Calculated properties

half-Heusler PtScSb (F-43m) (-3% biaxial strain in the (110) plane) was studied in PBEsol, where its E_strain equals 29.55 meV per atom and its mean in-plane stress σ∥ (positive = tensile) equals -7.910 GPa.
Within PBEsol, Zn2STe (P3m1) (+3% uniaxial strain along [11-20], other dimensions held) is found to have an E_strain of 6.055 meV per atom and a uniaxial stress (+ tensile, − compressive) of 2.682 GPa.
2H-tungsten disulfide (+1.5% biaxial strain in the (0001) plane) was studied in LDA, where its E_strain equals 7.379 meV per atom and its mean in-plane stress σ∥ (positive = tensile) equals 4.487 GPa.
AlCdCuS3 (Cm) (+2% biaxial strain in the (001) plane, other dimensions held) was studied in optB88-vdW, where its E_strain equals 7.681 meV per atom and its mean in-plane stress σ∥ (positive = tensile) equals 2.752 GPa.
Within PBEsol, MgSrBaB2S6 (Cm) (+1% biaxial strain in the (100) plane) is found to have an E_strain of 1.446 meV per atom and a mean in-plane stress σ∥ (positive = tensile) of 1.075 GPa.
HfSnS4 (P-3m1) (+1.5% biaxial strain in the (0001) plane) was studied in r²SCAN+D3(BJ), where its E_strain equals 5.139 meV per atom and its mean in-plane stress σ∥ (positive = tensile) equals 2.462 GPa.
Within TM, Rb2AuCl (Cmcm) (+1.2% uniaxial strain along [010]) is found to have an E_strain of 0.376 meV per atom and a uniaxial stress (+ tensile, − compressive) of 0.312 GPa.
Ag2ScNaCl6 (R3) (+0.75% biaxial strain in the (0001) plane) was studied in r2SCAN, where its E_strain equals 0.390 meV per atom and its mean in-plane stress σ∥ (positive = tensile) equals 0.351 GPa.
brownmillerite Sr2In2O5 (Ima2) (+1.6% uniaxial strain along [100], other dimensions held) was studied in r²SCAN+D3(BJ)+SOC, where its E_strain equals 1.985 meV per atom and its uniaxial stress (+ tensile, − compressive) equals 2.545 GPa.
Within PBEsol+D3(BJ), AlGaSeS (P3m1) (-2% biaxial strain in the (0001) plane) is found to have an E_strain of 7.361 meV per atom and a mean in-plane stress σ∥ (positive = tensile) of -2.699 GPa.
Within PET-OMAD-S (machine-learned potential), Sn4SSe3 (R-3m) (-3.6% uniaxial strain along [1-100], other dimensions held) is found to have an E_strain of 9.096 meV per atom and a uniaxial stress (+ tensile, − compressive) of -3.280 GPa.
SnIn2MgAs4 (I-42m) (+0.5% biaxial strain in the (001) plane) was studied in r2SCAN, where its E_strain equals 0.316 meV per atom and its mean in-plane stress σ∥ (positive = tensile) equals 0.358 GPa.
NaAg2InCl6 (R3) (-1.5% biaxial strain in the (0001) plane) was studied in r2SCAN, where its E_strain equals 1.657 meV per atom and its mean in-plane stress σ∥ (positive = tensile) equals -0.720 GPa.
SnWO4 (Pnna) (+2.25% biaxial strain in the (100) plane) was studied in HSE06, where its E_strain equals 7.548 meV per atom and its mean in-plane stress σ∥ (positive = tensile) equals 3.781 GPa.
CdSe (Fm-3m) (-2.4% biaxial strain in the (110) plane) was studied in PET-MAD-S 1.6 (machine-learned potential), where its E_strain equals 9.744 meV per atom and its mean in-plane stress σ∥ (positive = tensile) equals -2.869 GPa.
Within r²SCAN+rVV10, wolframite-type magnesium molybdate (-3.6% biaxial strain in the (001) plane) is found to have an E_strain of 25.00 meV per atom and a mean in-plane stress σ∥ (positive = tensile) of -10.92 GPa.
Sc2InN3 (P-3m1) (-3.6% biaxial strain in the (0001) plane) was studied in r2SCAN, where its E_strain equals 50.18 meV per atom and its mean in-plane stress σ∥ (positive = tensile) equals -19.52 GPa.
antifluorite lithium oxide (+4.5% uniaxial strain along [001], other dimensions held) was studied in BEEF-vdW, where its E_strain equals 11.36 meV per atom and its uniaxial stress (+ tensile, − compressive) equals 9.133 GPa.
Within vdW-DF-C09, 8H-zinc sulfide (+1.6% biaxial strain in the (11-20) plane) is found to have an E_strain of 4.460 meV per atom and a mean in-plane stress σ∥ (positive = tensile) of 2.186 GPa.
Within GFN1-xTB (tight binding), Al3GaAs3Sb (P3m1) (+2.4% biaxial strain in the (0001) plane) is found to have an E_strain of 10.17 meV per atom and a mean in-plane stress σ∥ (positive = tensile) of 2.818 GPa.
AgCu8 (I4/mmm) (+1.6% biaxial strain in the (001) plane) was studied in PBEsol (remark: doubtful), where its E_strain equals 1.639 meV per atom.
Within r²SCAN+rVV10, Hf3PtS3Se5 (P3m1) (+2% biaxial strain in the (0001) plane, other dimensions held) is found to have an E_strain of 9.881 meV per atom and a mean in-plane stress σ∥ (positive = tensile) of 3.280 GPa.
InSbS3 (Cmc2_1) (+1.2% uniaxial strain along [010]) was studied in r²SCAN+D3(BJ)-ATM, where its E_strain equals 0.327 meV per atom and its uniaxial stress (+ tensile, − compressive) equals 0.356 GPa.
Al3PAs2 (P3m1) (+2% uniaxial strain along [1-100]) was studied in r²SCAN-L, where its E_strain equals 3.020 meV per atom and its uniaxial stress (+ tensile, − compressive) equals 2.331 GPa.